DFT results

Q: What does r²SCAN+rVV10 give for rhombohedral Sc₈C₃N in R3̄m, #166?
A: The near-Fermi-level density of states (DOS, window half-width ≈ 0.4 eV) is 0.579 states/eV per atom.

Task: estimate the DFT-r2SCAN result for Cd at the Si position in C40 CrSi₂ (16.7% Cd).
Answer: cell length a 4.560 angstrom, lattice parameter c 6.434 angstrom, mean distance between the dopant and its 10 nearest neighbours 2.627 angstrom and per-atom volume change ΔV/V0 11.03 %

Q: What does optPBE-vdW give for a neutral Al vacancy (site 3 of 3) in In4Al3P5Sb2 in Cm (42-atom cell)?
A: The theoretical electronic gap between occupied and empty levels is 0.000 eV.

Q: What does r²SCAN+rVV10 give for Pt at the Ru position (16-fold site) in rhombohedral Cr₉Ru₄ in R3̄m, #166 (1 in 16)?
A: The near-Fermi-level density of states (DOS, window half-width ≈ 0.4 eV) is 0.972 states/eV per atom.

Q: What does DFT (LDA) give for a (110)-oriented surface of tetragonal ZrAg₄ in I4/m, #87 (9.2 Å film)?
A: The near-Fermi-level density of states (DOS, window half-width ≈ 0.2 eV) is 0.610 states/eV per atom.

Task: estimate the DFT-PBEsol result for Ru4CoAu4 in I4/mmm.
Answer: net magnetic moment μ 0.4 Bohr magnetons per atom

Q: What does DFT-HSE06 give for Si substituting for Ge (site 1 of 3) in La2Cu3MnGe4 in C222 (1 in 12) (remark: doubtful: it includes the strain energy of another functional's geometry)?
A: The substitution energy E_sub is 0.1 eV.

Task: estimate the SevenNet-0 (machine-learned potential) result for trigonal HgZnSeTe in P3m1, #156.
Answer: Voigt–Reuss–Hill shear modulus 11.53 GPa, VRH Young's modulus 31.65 GPa, elastic tensor component C11 54.47 GPa, elastic tensor component C12 34.34 GPa, elastic tensor component C13 31.27 GPa and elastic tensor component C33 70.43 GPa

Task: estimate the DFT-PBEsol result for neutral interstitial Mo in trigonal MoZnInF₆ in P312, #149 (27-atom cell, from the pure elements).
Answer: formation energy 5.3 eV

Task: estimate the DFT-HSE06 result for Ta2NbMo5 in I4/mmm (remark: doubtful: it includes the strain energy of another functional's geometry).
Answer: E_form -0.2 eV atom⁻¹

Q: What does PET-OMat-S (machine-learned potential) give for a neutral Y interstitial in Y4AuAg3 in P4/mmm (32-atom cell, from the pure elements)?
A: The formation energy is 3.3 eV.

Q: What does optB88-vdW give for the (100) surface of Mg2LaZn4 in I4/mmm (10.4 Å film)?
A: The work function is 3.4 eV.

Q: What does DFT-PBEsol give for a (101̄0)-oriented surface of hexagonal Ta₂RuN₃ in P6̄2m, #189 (8.9 Å film)?
A: The theoretical bandgap is 0.0 eV.

Q: What does HISS give for a (100)-oriented surface of monoclinic SnGe in P2₁, #4 (12.6 Å film, hydrogen-capped)?
A: The theoretical bandgap is 1.3 eV.

Task: estimate the PET-OMat-S (machine-learned potential) result for orthorhombic Au₅Ag₆Zn in Immm, #71.
Answer: compression modulus 104 GPa

Task: estimate the DFT-HSE06 result for a (010)-oriented surface of monoclinic La₂PdIn₂ in C2/m, #12 (8.0 Å film).
Answer: near-Fermi-level density of states (DOS, window half-width ≈ 0.2 eV) 0.565 states/eV per atom

Q: What does PET-OMat-S (machine-learned potential) give for cubic NiBiSe in P2₁3, #198?
A: The atomic volume is 20 Å³ per atom.

Task: estimate the DFT-HSE06 result for a neutral vacancy on the In sublattice in cubic ScIr₂In in Fm3̄m, #225 (32-atom cell) (remark: doubtful: the average over energy may be far from the value at the Fermi level itself, and can even change the other way).
Answer: near-Fermi-level density of states (DOS, window half-width ≈ 0.4 eV) 0.219 states/eV per atom

Task: estimate the DFT-PBEsol result for trigonal Ba₃SrTaNbO₉ in P3m1, #156.
Answer: mass density 6.570 g/cm^3, average nearest-neighbor distance 2.160 angstrom, cell length a 5.906 angstrom, lattice parameter c 7.677 angstrom, average nearest-neighbor distance around Nb (CN = 3) 1.885 angstrom and average nearest-neighbor distance around Ta (CN = 3) 1.906 angstrom

Task: estimate the DFT-r2SCAN result for monoclinic Fe₅Pt₄Pd in P2/m, #10 (remark: without LO-TO splitting).
Answer: highest phonon wavenumber at q = 0 (without LO–TO splitting) 252 cm^-1

Q: What does DFT-PBEsol give for a neutral Al-on-Ga antisite defect (site 1 of 2) in rhombohedral In₄Ga₂AlAs₇ in R3m, #160 (56-atom cell, from the pure elements)?
A: The formation energy is -0.3 eV.

Q: What does PET-OMat-S (machine-learned potential) give for trigonal Rh₅Co in P3̄m1, #164?
A: The atomic volume is 14 Å³ per atom.

Task: estimate the DFT-HSE06 result for Nb at the Zr position in rhombohedral Zr₂V₃Mn in R3̄m, #166 (1 in 8).
Answer: near-Fermi-level density of states (DOS, window half-width ≈ 0.4 eV) 0.777 states/eV per atom

Q: What does DFT-PBEsol give for Te at the S position (site 1 of 3) in hexagonal Y₃CuSiS₇ in P6₃, #173 (1 in 28)?
A: The theoretical largest energy gap near the Fermi level is 1.624 eV and the theoretical electronic gap between occupied and empty levels is 1.624 eV.

Task: estimate the DFT-r2SCAN result for Pb substituting for Al (site 1 of 2) in In4Al2P3As3 in P3m1 (1 in 8).
Answer: cell length a 4.174 angstrom, lattice parameter c 20.41 angstrom, mean distance between the dopant and its 4 nearest neighbours 2.765 angstrom and per-atom volume change ΔV/V0 1.808 %

Q: What does DFT-PBEsol give for tetragonal Nb₇Mo in I4/mmm, #139?
A: The elastic tensor component C33 is 279.8 GPa, the elastic tensor component C44 is 15.34 GPa and the Hill-averaged Poisson ratio is 0.435.

Task: estimate the DFT-PBEsol result for the (110) surface of HfMoO4 in I41/amd (3.5 Å film).
Answer: ionization energy 3.4 eV

Task: estimate the AM05 result for a neutral C vacancy (next to 6 Nb) in VNbCSn in P-3m1 (32-atom cell).
Answer: near-Fermi-level density of states (DOS, window half-width ≈ 0.4 eV) 0.654 states/eV per atom

Q: What does DFT-r2SCAN give for Li at the Mo position (site 1 of 2) in δ-MoN in P6₃mc, #186 (1 in 16)?
A: The cell length a is 5.740 angstrom, the lattice parameter c is 5.581 angstrom and the per-atom volume change ΔV/V0 is -0.927 %.

Task: estimate the HSE12s result for monoclinic Mo₄WAl in C2/m, #12.
Answer: near-Fermi-level density of states (DOS, window half-width ≈ 0.4 eV) 0.423 states/eV per atom

Q: What does PET-OMat-S (machine-learned potential) give for a (112̄0)-oriented surface of hexagonal RbAuTe in P6₃/mmc, #194 (9.4 Å film)?
A: The surface formation energy is 0.1 J/m^2.

Task: estimate the DFT-r2SCAN result for monoclinic CuIn₂Se₃Cl in Cm, #8.
Answer: atomic volume 28 Å³ per atom